Computed values

- a-InGaZnO$_4$ obtained at a quenching rate of 3 K ps⁻¹, O atom (bonded to 2 In and 3 Zn; to 2 In and 2 Zn without the defect; 2.77 Å from the defect) at an O vacancy (charge 0; the missing O was bonded to 1 In, 1 Ga and 2 Zn; nearest metals Zn at 1.4 Å, Zn at 1.7 Å, In at 2.3 Å, Ga at 2.7 Å and Ga at 3.1 Å): r2SCAN (remark: such values missed their lab check; a learned potential made the glass; includes a lasting rearrangement of the glass) ¹⁷O C_Q -1.55 MHz, electric field gradient asymmetry parameter 0.33
- amorphous multicomponent oxide with In, Ga and Zn cations in a mole ratio of 3:1:2, O atom (bonded to 2 In and 2 Zn at 1.94 to 2.32 Å), defect-free, melt-quenched sample 7: r²SCAN with semicore states (remark: such values missed their lab check; a learned potential made the glass) ¹⁷O C_Q 2.71 MHz
- amorphous multicomponent oxide with In, Ga and Zn cations in a mole ratio of 1:3:6, O atom (bonded to 3 Ga; 3.19 Å from the defect) at interstitial H (charge -1; as H on metal; nearest metals Ga at 1.6 Å, Zn at 1.9 Å, Ga at 2.5 Å, Zn at 3.2 Å and Zn at 3.5 Å): HSE06 on r²SCAN geometries (remark: such values missed their lab check; a learned potential made the glass; usually not the lowest form at this charge) ¹⁷O C_Q 5.42 MHz
- amorphous multicomponent oxide with In, Ga and Zn cations in a mole ratio of 3:1:1, O atom (bonded to 4 In; 3.95 Å from the defect) at interstitial H (charge +1; as a hydroxyl; nearest metals Zn at 2.4 Å, In at 2.6 Å, Ga at 2.7 Å, In at 3.1 Å and In at 3.1 Å): r2SCAN (remark: such values missed their lab check; a learned potential made the glass) ¹⁷O C_Q -1.82 MHz, electric field gradient asymmetry parameter 0.73
- amorphous multicomponent oxide with In, Ga and Zn cations in a mole ratio of 4:1:1, O atom (bonded to 4 In; 3.77 Å from the defect) at an O vacancy (charge +2; the missing O was bonded to 4 In; nearest metals In at 2.3 Å, In at 2.3 Å, In at 2.5 Å, In at 2.6 Å and Ga at 3.7 Å): LAK on r²SCAN geometries (remark: such values missed their lab check; a learned potential made the glass) ¹⁷O C_Q -0.71 MHz
- amorphous multicomponent oxide with In, Ga and Zn cations in a mole ratio of 1:2:1, O atom (bonded to 2 In, 1 Ga and 1 Zn; 2.88 Å from the defect) at an O vacancy holding one H (charge -1; as H on metal; the missing O was bonded to 1 Ga and 3 Zn; nearest metals Zn at 1.7 Å, Zn at 1.8 Å, Zn at 2.3 Å, Ga at 2.8 Å and In at 3.5 Å): r2SCAN (remark: such values missed their lab check; a learned potential made the glass; metals trap two of the electrons, and in HSE06 such forms are almost never as stable as charge +1; the sign means little, as η is near 1) ¹⁷O C_Q -2.51 MHz, electric field gradient asymmetry parameter 0.97
- amorphous In-Ga-Zn oxide (In:Ga:Zn = 1:4:1), O atom (neighbours Ga at 1.81 Å (which has 4 O), Ga at 1.84 Å (4 O), Ga at 2.01 Å (5 O); 2.26 Å from the defect) at an O vacancy holding one H (charge +1; as H on metal; the missing O was bonded to 3 Ga; nearest metals Ga at 1.8 Å, Ga at 2.0 Å, Ga at 2.1 Å, Ga at 2.8 Å and Ga at 3.4 Å): LAK on r²SCAN geometries (remark: such values missed their lab check; a learned potential made the glass) ¹⁷O C_Q 5.75 MHz, electric field gradient asymmetry parameter 0.51
- amorphous In-Ga-Zn oxide (In:Ga:Zn = 2:1:1), O atom (bonded to 3 In; 2.99 Å from the defect) at an O vacancy (charge +2; the missing O was bonded to 4 In; nearest metals In at 2.1 Å, In at 2.2 Å, In at 2.6 Å, In at 2.9 Å and In at 3.5 Å): LAK on r²SCAN geometries (remark: such values missed their lab check; a learned potential made the glass) ¹⁷O C_Q 4.41 MHz
- amorphous multicomponent oxide with In, Ga and Zn cations in a mole ratio of 1:1:2, O atom (bonded to 1 In and 2 Zn; 3.52 Å from the defect) at interstitial H (charge -1; as a hydroxyl; nearest metals Zn at 2.3 Å, Zn at 2.5 Å, Zn at 2.6 Å, In at 2.9 Å and Zn at 2.9 Å): HSE06 on r²SCAN geometries (remark: such values missed their lab check; a learned potential made the glass; it may ionize in a larger cell; metals trap two of the electrons, and in HSE06 such forms are almost never as stable as charge +1; includes a lasting rearrangement of the glass) ¹⁷O C_Q 4.03 MHz
- indium zinc oxide (amorphous, 1 In per 2 Zn), O atom (bonded to 3 In and 1 Zn; 3.08 Å from the defect) at an O vacancy (charge 0; the missing O was bonded to 2 In and 3 Zn; nearest metals Zn at 2.0 Å, In at 2.0 Å, Zn at 2.1 Å, In at 2.2 Å and Zn at 2.5 Å): r2SCAN (remark: such values missed their lab check; a learned potential made the glass; it may ionize in a larger cell; the sign means little, as η is near 1) ¹⁷O C_Q 2.94 MHz, electric field gradient asymmetry parameter 1
- indium gallium oxide (amorphous, 3 In per 1 Ga), O atom (neighbours Ga at 1.89 Å (which has 5 O), In at 2.16 Å (5 O), In at 2.22 Å (6 O), In at 2.25 Å (5 O); 3.89 Å from the defect) at an O vacancy (charge +2; the missing O was bonded to 1 In and 2 Ga; nearest metals Ga at 2.1 Å, In at 2.3 Å, Ga at 2.8 Å, In at 3.4 Å and Ga at 3.4 Å): r2SCAN (remark: such values missed their lab check; a learned potential made the glass; includes a lasting rearrangement of the glass) ¹⁷O C_Q -2.24 MHz, electric field gradient asymmetry parameter 0.56
- amorphous multicomponent oxide with In, Ga and Zn cations in a mole ratio of 2:2:1, O atom (bonded to 1 In, 1 Ga and 2 Zn; 3.80 Å from the defect) at interstitial H (charge -1; as a hydroxyl; nearest metals Zn at 2.5 Å, In at 2.7 Å, In at 2.8 Å, Ga at 2.9 Å and Zn at 2.9 Å): LAK on r²SCAN geometries (remark: such values missed their lab check; a learned potential made the glass; it may ionize in a larger cell; metals trap two of the electrons, and in HSE06 such forms are almost never as stable as charge +1; includes a lasting rearrangement of the glass) ¹⁷O C_Q -2.02 MHz
- amorphous In-Ga-Zn oxide (In:Ga:Zn = 1:1:4), O atom (bonded to 5 Zn; to 4 Zn without the defect; 2.77 Å from the defect) at interstitial H (charge -1; as H on metal; nearest metals Zn at 1.6 Å, Zn at 2.0 Å, Zn at 2.5 Å, Zn at 2.7 Å and Zn at 3.1 Å): LAK on r²SCAN geometries (remark: such values missed their lab check; a learned potential made the glass; usually not the lowest form at this charge) ¹⁷O C_Q 3.42 MHz
- indium zinc oxide (amorphous, 1 In per 1 Zn), O atom (bonded to 2 In and 2 Zn at 1.98 to 2.11 Å), defect-free, melt-quenched sample 2: r²SCAN with semicore states (remark: such values missed their lab check; a learned potential made the glass) ¹⁷O C_Q 2.32 MHz
- indium zinc oxide (amorphous, 1 In per 5 Zn), O atom (bonded to 1 In and 3 Zn at 2.01 to 2.15 Å), defect-free, melt-quenched sample 2: r²SCAN with semicore states (remark: such values missed their lab check; a learned potential made the glass) ¹⁷O C_Q -1.37 MHz
- amorphous multicomponent oxide with In, Ga and Zn cations in a mole ratio of 1:3:2, O atom (bonded to 1 Ga and 3 Zn at 1.88 to 2.10 Å), defect-free, melt-quenched sample 5: HSE06 on r²SCAN geometries (remark: such values missed their lab check; a learned potential made the glass) ¹⁷O C_Q 2.86 MHz
- In$_2$O$_3$ in the amorphous phase, O atom (bonded to 4 In; 3.17 Å from the defect) at an O vacancy holding two H (charge +2; as one H on metal and a hydroxyl; the missing O was bonded to 4 In; nearest metals In at 2.0 Å, In at 2.3 Å, In at 2.4 Å, In at 3.0 Å and In at 3.7 Å): r2SCAN (remark: such values missed their lab check; a learned potential made the glass) ¹⁷O C_Q -1.99 MHz, electric field gradient asymmetry parameter 0.58
- indium zinc oxide (amorphous, 5 In per 1 Zn), O atom (bonded to 3 In and 1 Zn; 2.52 Å from the defect) at an O vacancy (charge 0; the missing O was bonded to 4 In; nearest metals In at 2.0 Å, In at 2.1 Å, In at 2.3 Å, In at 2.4 Å and In at 3.5 Å): LAK on r²SCAN geometries (remark: such values missed their lab check; a learned potential made the glass; it may ionize in a larger cell) ¹⁷O C_Q 2.03 MHz
- amorphous multicomponent oxide with In, Ga and Zn cations in a mole ratio of 4:2:3, O atom (bonded to 3 In and 1 Zn; 3.37 Å from the defect) at an O vacancy holding one H (charge +1; as H on metal; the missing O was bonded to 1 In, 1 Ga and 2 Zn; nearest metals Ga at 1.7 Å, Zn at 2.1 Å, In at 2.5 Å, Zn at 2.8 Å and Zn at 3.5 Å): HSE06 on r²SCAN geometries (remark: such values missed their lab check; a learned potential made the glass) ¹⁷O C_Q 2.54 MHz
- indium zinc oxide (amorphous, 2 In per 1 Zn), O atom (of a hydroxyl; neighbours In at 2.18 Å (which has 5 O), In at 2.30 Å (6 O), In at 2.63 Å (6 O); H at 0.978 Å; 0.98 Å from the defect) at interstitial H (charge +1; as a hydroxyl; nearest metals Zn at 2.7 Å, In at 2.7 Å, In at 2.9 Å, Zn at 3.0 Å and In at 3.2 Å): HSE06 on r²SCAN geometries (remark: such values missed their lab check; a learned potential made the glass) ¹⁷O C_Q -5.57 MHz, electric field gradient asymmetry parameter 0.08
- indium gallium oxide (amorphous, 1 In per 1 Ga), O atom (bonded to 2 In and 1 Ga at 1.84 to 2.19 Å), defect-free, melt-quenched sample 3: r²SCAN with semicore states (remark: such values missed their lab check; a learned potential made the glass; the sign means little, as η is near 1) ¹⁷O C_Q 5.11 MHz
- indium zinc oxide (amorphous, 1 In per 3 Zn), O atom (bonded to 1 In and 3 Zn; 3.99 Å from the defect) at interstitial H (charge -1; as H on metal; nearest metals Zn at 1.7 Å, Zn at 1.7 Å, In at 2.6 Å, Zn at 2.8 Å and Zn at 3.0 Å): LAK on r²SCAN geometries (remark: such values missed their lab check; a learned potential made the glass; usually not the lowest form at this charge; includes a lasting rearrangement of the glass) ¹⁷O C_Q -1.17 MHz
- amorphous multicomponent oxide with In, Ga and Zn cations in a mole ratio of 2:1:3, O atom (bonded to 2 In and 1 Zn; 1.88 Å from the defect) at interstitial H (charge +1; as a hydroxyl; nearest metals In at 2.3 Å, Zn at 2.5 Å, In at 2.6 Å, Zn at 3.0 Å and In at 3.1 Å): HSE06 on r²SCAN geometries (remark: such values missed their lab check; a learned potential made the glass) ¹⁷O C_Q 4.27 MHz
- amorphous Ga-Zn oxide (Ga:Zn = 5:1), O atom (bonded to 2 Ga and 1 Zn at 1.85 to 1.93 Å), defect-free, quenched sample 1: LAK on r²SCAN geometries (remark: such values missed their lab check; a learned potential made the glass) ¹⁷O C_Q 5.37 MHz